First-principles data

La1 O5 S2 Ti2 Y1 in I4mm, No. 107, gap: HSE06, wavelength: 589, thickness: 500; r2SCAN with independent particles and HSE06's gap, at long wavelengths; n(0) (IPA): 2.39; long-wavelength birefringence in the independent-particle approximation: 0.024
technetium triiodide in Pmmn, No. 59, gap: HSE06, wavelength: 589, thickness: 30; r2SCAN+rVV10 with independent particles and HSE06's gap, at long wavelengths; n(0) (IPA): 2.86; long-wavelength birefringence in the independent-particle approximation: 0.659
Bi1 Cr1 Mo1 O6 in Pna2_1, No. 33, gap: own, wavelength: 589, thickness: 500; r2SCAN+U with independent particles and r2SCAN+U's gap, at long wavelengths; n(0) (IPA): 2.77; long-wavelength birefringence in the independent-particle approximation: 0.236
Fe2 O4 Sr1 in Pnma, No. 62, gap: HSE06, wavelength: 193, thickness: 500; r2SCAN+U with independent particles and HSE06's gap, at long wavelengths; n(0) (IPA): 2.19; long-wavelength birefringence in the independent-particle approximation: 0.067
N1 O5 Ta2 Y1 in Pc, No. 7, gap: HSE06, wavelength: 589, thickness: 500; r2SCAN with independent particles and HSE06's gap, at long wavelengths; n(0) (IPA): 2.25; long-wavelength birefringence in the independent-particle approximation: 0.016
CrNbO4 in I41md, gap: HSE06, wavelength: 193, thickness: 500; r2SCAN+U with independent particles and HSE06's gap, at long wavelengths; n(0) (IPA): 2.31; long-wavelength birefringence in the independent-particle approximation: 0.104
perovskite gadolinium nickelate in Pnma, No. 62, gap: HSE06, wavelength: 633, thickness: 200; r2SCAN+U with independent particles and HSE06's gap, at long wavelengths; n(0) (IPA): 3.60; long-wavelength birefringence in the independent-particle approximation: 0.112
Li2 N1 O15 Sb8 Sc1 Zr1 in C2, No. 5, gap: HSE06, wavelength: 589, thickness: 500; r2SCAN+rVV10 with independent particles and HSE06's gap, at long wavelengths; n(0) (IPA): 2.13; long-wavelength birefringence in the independent-particle approximation: 0.051
Ag1 Cu1 F5 in C2/c, No. 15, gap: HSE06, wavelength: 193, thickness: 500; r2SCAN with independent particles and HSE06's gap, at long wavelengths; n(0) (IPA): 2.31; long-wavelength birefringence in the independent-particle approximation: 0.907
Al6(C3H8N6)F20·2H2O in P1, gap: HSE06, wavelength: 200, thickness: 500; r2SCAN+rVV10 with independent particles and HSE06's gap, at long wavelengths; n(0) (IPA): 1.51; long-wavelength birefringence in the independent-particle approximation: 0.155
NaMgGeTe3 in P-31m, gap: HSE06, wavelength: 248, thickness: 500; r2SCAN with independent particles and HSE06's gap, at long wavelengths; n(0) (IPA): 2.71; long-wavelength birefringence in the independent-particle approximation: 0.423
MoB2O6 in C2, gap: HSE06, wavelength: 589, thickness: 500; r2SCAN with independent particles and HSE06's gap, at long wavelengths; n(0) (IPA): 1.68; long-wavelength birefringence in the independent-particle approximation: 0.040
Cl3 O3 Ta2 in Amm2, No. 38, gap: G0W0, wavelength: 428, thickness: 500; r2SCAN with independent particles and G0W0's gap, at long wavelengths; n(0) (IPA): 1.88; long-wavelength birefringence in the independent-particle approximation: 0.171
C3 Ca7 F8 N6 in C2/m, No. 12, gap: own, wavelength: 589, thickness: 500; r2SCAN with independent particles and r2SCANh's gap, at long wavelengths; n(0) (IPA): 1.67; long-wavelength birefringence in the independent-particle approximation: 0.313
Fe6O7 in P21/c, gap: own, wavelength: 589, thickness: 30; r2SCAN+U with independent particles and r2SCAN+U's gap, at long wavelengths; n(0) (IPA): 2.48; long-wavelength birefringence in the independent-particle approximation: 0.277
Cs2HgCdF6 in Fm-3m, gap: HSE06, wavelength: 589, thickness: 500; r2SCAN with independent particles and HSE06's gap, at long wavelengths; n(0) (IPA): 1.62; long-wavelength birefringence in the independent-particle approximation: 0.000
Mo12 S26 Se24 W13 in P-6, No. 174, gap: HSE06, wavelength: 589, thickness: 500; r2SCAN with independent particles and HSE06's gap, at long wavelengths; n(0) (IPA): 3.42; long-wavelength birefringence in the independent-particle approximation: 0.654